Mo3ReS6Te2 (space group Imm2), -0.75% biaxial strain in the (010) plane
functional: rev-vdW-DF2
DOS near E_F (about ±0.4 eV): 0.273 states/eV per atom
E_strained − E_unstrained: 1.419 meV/atom
average in-plane stress (σ_xx + σ_yy)/2 (tensile > 0): -1.503 GPa

Cs3FH2 (space group Immm)
functional: DFT (LDA)
remark: doubtful: it includes the strain energy of another functional's geometry
energy relative to the Cmcm phase: -0.34 meV/atom

Pb3SnS4 (space group C2/c)
functional: N12
ΔH_f: -0.41 eV/atom

CsNiS2 (space group Immm)
functional: DFT-r2SCAN
calculated band gap: 0.00 eV

Ba4Ni (space group Fdd2)
functional: PET-OMat-S (machine-learned potential)
lowest optical phonon frequency at Γ (imaginary shown as negative): 30.34 cm-1

C2H8ClNOGe (space group P-1), at 4.5 GPa
functional: r2SCAN+rVV10
calculated minimum direct energy gap: 4.729 eV

GePtSr (space group P213)
functional: DFT (LDA)
DOS near E_F (about ±0.4 eV): 0.259 states/eV per atom

B2Fe3Ho (space group P6/mmm)
functional: DFT-PBEsol
remark: doubtful
DOS near E_F (about ±0.2 eV): 1.427 states/eV per atom

N3OTaY2 (space group Immm)
functional: MACE-MPA-0 (machine-learned potential)
ΔH_f: -1.77 eV/atom

CdMg7S6Se2 (space group P3m1)
functional: DFT-r2SCAN
θ_D^el: 311.6 K

As4B3Ga2N (space group R3m), on the lattice of Ga2B3NP4
functional: BLYP
DOS near E_F (about ±0.2 eV): 0.095 states/eV per atom

Mg2As2O7 (magnesium pyroarsenate) (space group C2/m), on the lattice of Mg2Ta2O7
functional: DFT-r2SCAN
remark: doubtful
m_h* (harmonic average over directions): 1.879 m₀

Li3CrO3H3 (space group R3), on the lattice of Li3MoO3H3
functional: DFT-PBEsol
Hill-averaged shear modulus G_H: 17.68 GPa
Young's modulus (Voigt–Reuss–Hill average): 42.71 GPa
elastic stiffness constant C11: 92.91 GPa
elastic stiffness constant C12: 25.91 GPa
elastic stiffness constant C13: 1.89 GPa

C6Hf5Mo (space group C2/m)
functional: PET-OMAD-S (machine-learned potential)
remark: without LO-TO splitting
highest Γ-point phonon frequency: 687 cm-1

AuBr2ClK2Rb2 (space group P2/m), +2.4% biaxial strain in the (001) plane
functional: BEEF-vdW
E_strained − E_unstrained: 2.387 meV/atom
average in-plane stress (σ_xx + σ_yy)/2 (tensile > 0): 0.411 GPa

At2Ge (space group P63mc), on the lattice of SnAt2
functional: DFT-HSE06
calculated band gap: 1.92 eV